Simulation summary

Ruddlesden–Popper SrNd<sub>2</sub>Al<sub>2</sub>O<sub>7</sub>; r²SCAN (remark: 4f moments left out); magnetic moment: 0.00 Bohr magnetons per atom
SrLaCoMnO<sub>6</sub> in #8; r²SCAN+U; theoretical smallest valence-to-conduction band separation at the same k-point: 1.40 eV